DFT results

Q: What does PBE give for tetragonal Fe6GePt in P4/mmm?
A: The magnetic moment per atom is 1.82 Bohr magnetons per atom.

Task: estimate the WC result for trigonal InN6Sc2Y3 in P3m1.
Answer: calculated band-gap energy 0.42 eV